PET-OMat-S+D3(BJ) (machine-learned potential) predicts that MgCd4S3Te2 [I-4m2] has a bulk modulus B of 50 GPa. DFT-r2SCAN gives triclinic Cd2Li4Si2SeS5Te2 [P1, triclinic] a directionally averaged hole effective mass (harmonic mean) of 0.975 m0. PET-OMat-S (machine-learned potential) predicts that Pb on the Rh site (Pb_Rh) in rhombohedral RhBO3 [R-3c, rhombohedral] (1 in every 8 substituted) has a ΔE_sub of 0.38 eV. HSE12+SOC gives the (010) surface of CaWO4 [P2/c] (11.5 Å film) an ionization potential (IP) of 8.63 eV.